With DFT (r2SCAN), we obtain for a neutral Zn vacancy (V_Zn) in La2Pd5Zn2 (#123) (vs. pure elements, 36 atoms/cell) (remark: doubtful) a ΔE_f of 1.20 eV.
With rMS-RPBEl, we obtain for a neutral Ga vacancy (V_Ga) (site 3 of 3) in Ga5AlN5As (#143) (vs. pure elements, 36 atoms/cell) (remark: doubtful: the cell isn't fully relaxed) a ΔE_f of 5.96 eV.
Calculations on a neutral Sn vacancy (V_Sn) in Sr5Ga2Sn (#69) (vs. pure elements, 32 atoms/cell) with DFT (LDA) (remark: doubtful: it includes the strain energy of another functional's geometry) yield a ΔE_f of 2.41 eV.
With DFT (r2SCAN), we obtain for a neutral P vacancy (V_P) (site 1 of 2) in In3Ga3P2Sb4 (#8) (vs. pure elements, 36 atoms/cell) a ΔE_f of 1.69 eV.
With r2SCAN+D3(BJ)-ATM+SOC, we obtain for a neutral Sr-on-Mg antisite in SrMg2In9 (P4/mmm) (24-atom cell, from the pure elements) a ΔE_f of -1.17 eV.
With PET-OMAD-S (machine-learned potential), we obtain for a neutral Ag vacancy (V_Ag) in Pt7Ag (#225) (32-site supercell, μ_Pt at the Pt-rich limit) a ΔE_f of 0.59 eV.
Calculations on a neutral Ag vacancy (V_Ag) in AgGeAsO5 (#15) (vs. pure elements, 32 atoms/cell) with DFT (PBEsol) yield a ΔE_f of 0.39 eV.
Calculations on a neutral Ca vacancy (V_Ca) in Ca2Rh3PtSn4 (#115) (vs. pure elements, 30 atoms/cell) with hybrid DFT (HSE06) (remark: doubtful: it includes the strain energy of another functional's geometry) yield a ΔE_f of 3.16 eV.
With SevenNet-l3i5 (machine-learned potential), we obtain for neutral Ca on the Sn site (Ca_Sn) in Ca2ZnSn (#123) (vs. pure elements, 32 atoms/cell) a ΔE_f of 1.38 eV.
With DFT (r2SCAN), we obtain for a neutral K interstitial in KSe (P-62m) (36-atom cell, K-rich) a ΔE_f of -0.52 eV.
Calculations on a neutral Ag vacancy (V_Ag) in BaAgAuS2 (#12) (vs. pure elements, 30 atoms/cell) with PET-MAD-S 1.6 (machine-learned potential) yield a ΔE_f of 0.31 eV.
Calculations on a neutral N vacancy (4-fold site) in ZrGeSiN4 (I212121) (28-atom cell, from the pure elements) with DFT (PBEsol) yield a ΔE_f of 2.79 eV.
Calculations on neutral I on the Mg site (I_Mg) in Li2MgI4 (#65) (vs. pure elements, 42 atoms/cell) with MS-B86bl (remark: doubtful: it includes the strain energy of another functional's geometry) yield a ΔE_f of 5.61 eV.
With DFT (PBEsol), we obtain for neutral N on the C site (N_C) in Hf2TiCN2 (#164) (vs. pure elements, 24 atoms/cell) a ΔE_f of -2.03 eV.
Calculations on neutral Si on the C site (Si_C) (next to 3 Si and 1 Ti) in TiSi4C5 (#82) (vs. pure elements, 40 atoms/cell) with DFT (PBEsol) yield a ΔE_f of 2.93 eV.
Calculations on the neutral Li interstitial (Li_i) in ordered Sn0.1875Si0.8125 (#8) (32-site supercell, μ_Si at the Si-rich limit) with DFT (LDA) (remark: doubtful: it includes the strain energy of another functional's geometry) yield a ΔE_f of -0.09 eV.
With DFT (PBEsol), we obtain for the neutral H interstitial (H_i) in MgZn2O3 (#119) (vs. pure elements, 30 atoms/cell) a ΔE_f of 1.22 eV.
Calculations on the neutral C interstitial (C_i) in HfRh6Sb (#123) (vs. pure elements, 32 atoms/cell) with DFT (LDA) (remark: doubtful: it includes the strain energy of another functional's geometry) yield a ΔE_f of -0.63 eV.
With r2SCAN+SOC, we obtain for a neutral In-on-Ag antisite in AgCuIn4 (Cccm) (36-atom cell, from the pure elements) (remark: doubtful) a ΔE_f of 0.59 eV.
Calculations on a neutral W-on-Mo antisite in TaVW4Mo2 (P-4m2) (32-atom cell, from the pure elements) with DFT (r2SCAN) yield a ΔE_f of 0.07 eV.
Calculations on a neutral Al vacancy (V_Al) (site 3 of 3) in Ag7Al3 (#1) (30-site supercell, μ_Al at the Al-rich limit) with DFT (r2SCAN) yield a ΔE_f of 0.65 eV.
Calculations on a neutral La vacancy (14-fold site) in La5SnGe2 (Fmmm) (32-atom cell, from the pure elements) with DFT (LDA) (remark: doubtful: it includes the strain energy of another functional's geometry) yield a ΔE_f of 1.61 eV.
With BEEF-vdW, we obtain for neutral Ga on the S site (Ga_S) in HfGaS (#129) (vs. pure elements, 24 atoms/cell) (remark: doubtful: it includes the strain energy of another functional's geometry) a ΔE_f of 2.89 eV.
Calculations on a neutral Hf vacancy (V_Hf) (site 3 of 3) in ScHf5N5 (#2) (vs. pure elements, 33 atoms/cell) with DFT (r2SCAN) yield a ΔE_f of 2.98 eV.